Calculated properties

Formula  Case  Functional  Remark  Permeation activation energy (per atom, referenced to gas-phase triplet S2) [eV]
an extra S atom in amorphous Ti37Al27C36  in one cell, at the highest saddle of the easiest endless path, with nearby atoms Al 2.23, Al 2.33, Al 2.36, Ti 2.39, Ti 2.66 Å away, without zero-point energy  RPBE on rescaled r²SCAN geometries  not checked against measurements; for H in metallic glasses such barriers are mostly above the measured ones; a learned potential made the glass  0.40